Q: What does vdW-DF3-opt1 give for a (001) film of Pd2Al (about 15 Å thick, with Au for the outermost Pd)?
A: The workfunction is 5.09 eV.

Q: What does HSE12s give for tetragonal Ag3Cu7 (110) (No. 123) (8.0 Å film)?
A: The workfunction is 4.38 eV.

Q: What does r²SCAN give for the (110) surface of TiNi2Cu (P4/mmm) (10.7 Å film)?
A: The workfunction is 4.66 eV.

Task: estimate the optPBE-vdW result for the (100) surface of SrMgGe (Pnma) (15.5 Å film).
Answer: workfunction 4.24 eV

Task: estimate the TM result for the (100) surface of SrInP (P4/nmm) (10.7 Å film).
Answer: workfunction 3.55 eV

Q: What does HSE12 give for tetragonal Sr4SnP (101) (No. 123) (13.1 Å film)?
A: The workfunction is 1.99 eV.

Task: estimate the GGA-PBEsol result for a (001)-oriented film of ZrIr4Sn6 (about 10 Å thick (on the ordered crystal's own axes)).
Answer: workfunction 4.59 eV

Q: What does WC give for the (11-20) surface of NiAg2Cu4 (R3m) (5.3 Å film)?
A: The workfunction is 4.25 eV.

Task: estimate the LDA result for rhombohedral CsReCl6 (11-20) (No. 148) (14.0 Å film).
Answer: workfunction 6.07 eV

Task: estimate the HSE result for rhombohedral SrPd2In (10-10) (No. 166) (8.0 Å film).
Answer: workfunction 3.20 eV

Q: What does GGA-PBEsol give for a (100)-oriented film of LaNi2SnP (about 11 Å thick (on the ordered crystal's own axes), with Y for the outermost La)?
A: The workfunction is 4.18 eV.

Task: estimate the rev-vdW-DF2 result for Nb-site Ta (TaNb) in a sheet of NbSn3S8 (1 in 4).
Answer: workfunction 6.02 eV

Task: estimate the GGA-PBEsol result for the (10-10) surface of Mg3Y3CuZn2 (P-62m) (6.4 Å film).
Answer: workfunction 3.09 eV

Q: What does GGA-PBEsol give for hexagonal KBaBi (10-10) (No. 194) (10.5 Å film)?
A: The workfunction is 3.35 eV.

Q: What does SG4 give for hexagonal YZrB4 (11-20) (No. 191) (6.4 Å film)?
A: The workfunction is 3.34 eV.

Q: What does HSEsol give for a (001)-oriented film of silver nickel oxide (AgNiO2) (about 7 Å thick (on the ordered crystal's own axes), with Au for the outermost Ag) (remark: doubtful: this k-mesh is coarse for a metal)?
A: The workfunction is 5.65 eV.